Simulation summary

At the r2SCAN meta-GGA level, a neutral P vacancy defect (VP) (site 2 of 4) in Ga₆P₄AsSb in Pm (24-atom host supercell) shows a calculated electronic gap between occupied and empty levels of 0.000 eV. At the GFN1-xTB (tight binding) level, Ge₂Si in P31m shows a calculated electronic gap between occupied and empty levels of 0.120 eV. According to optPBE-vdW, a neutral Ga vacancy defect (VGa) in gallium(III) antimonide (GaSb) in R-3m (28-atom host supercell) has a calculated electronic gap between occupied and empty levels of 0.000 eV. According to r2SCAN meta-GGA, Ti replacing Zr (TiZr) (next to 6 S) in a sheet of Hf₃Zr₂S₈Te₂ (sublattice concentration 1/4) has a calculated electronic gap between occupied and empty levels of 0.015 eV.